Computed values

Within DFT (r2SCAN), Sb$_{3}$AsS$_{6}$ (No. 26) is found to have an electronic permittivity by r2SCAN of 11.48.
Nd$_{4}$AsTe$_{3}$ (No. 65) was studied in r2SCAN+rVV10, from the optical spectrum, where its plasma energy of the free electrons equals 3.43 eV.
Within r2SCAN+rVV10, the (111) surface of CrVO4-type TlPO$_{4}$ is found to have a surface energy of 0.89 J/m².
Within r2SCAN+U, SrCo$_{2}$(AsO$_{4}$)$_{2}$ (No. 147) is found to have a density of 3.94 g/cm³ and an energy above competing phases of 33 meV/atom.
Within DFT (r2SCAN), BaIn$_{2}$F$_{8}$ (No. 12) is found to have a density of 6.07 g/cm³, an energy above competing phases of -5 meV/atom and a cohesive energy of 4.48 eV/atom.
La$_{4}$O (No. 221) was studied in r2SCAN+rVV10, where its shear modulus equals 25 GPa and its Young's modulus equals 64 GPa.
SrCuBi (No. 194) was studied in DFT-PBEsol, where its formation energy equals -0.54 eV per atom.
Within r2SCAN+rVV10, CdBeSe2 (Pna21) is found to have a volume of 22.0 Å³ per atom.
Within r2SCAN+rVV10, Li5YS4 (Immm) is found to have a lattice thermal conductivity in its best direction at 300 K by the Boltzmann equation in r2SCAN of 7.16 W/(m K).
Within Boltzmann equation in the hybrid HSE06, with Li's mass set to 1, LiMnVO$_{4}$ (No. 91) (temperature: 300, grain: 50, mass of: Li, mass: 1.0) (remark: without scattering by spins) is found to have a mean lattice thermal conductivity at 300 K by the Boltzmann equation in HSE06, with one element's mass changed of 3.07 W/(m K), a lattice thermal conductivity in its best direction at 300 K by the Boltzmann equation in HSE06, with one element's mass changed of 3.25 W/(m K), a lattice thermal conductivity in its worst direction at 300 K by the Boltzmann equation in HSE06, with one element's mass changed of 2.98 W/(m K), a ratio of the best direction's lattice thermal conductivity to the worst's at 300 K by the Boltzmann equation in HSE06, with one element's mass changed of 1.09, a mean lattice thermal conductivity with one isotope of each element at 300 K by the Boltzmann equation in HSE06, with one element's mass changed of 3.07 W/(m K) and a lattice thermal conductivity along a at 300 K by the Boltzmann equation in HSE06, with one element's mass changed of 2.98 W/(m K).
Within Boltzmann equation in r2SCAN+U, CuTi$_{2}$O$_{5}$ (No. 15) (remark: without scattering by spins) is found to have a ratio of the best direction's lattice thermal conductivity to the worst's at 300 K by the Boltzmann equation in r2SCAN+U of 1.40, a lattice thermal conductivity in its worst direction at 300 K by the Boltzmann equation in r2SCAN+U of 4.78 W/(m K), a mean lattice thermal conductivity at 300 K by the Boltzmann equation in r2SCAN+U of 5.45 W/(m K) and a mean lattice thermal conductivity in r2SCAN+U at 300 K in grains of 20 nm of 3.29 W/(m K).
Within evGW0 from r2SCAN, perovskite CaHfO$_{3}$ is found to have a least direct gap by evGW0 of 7.23 eV.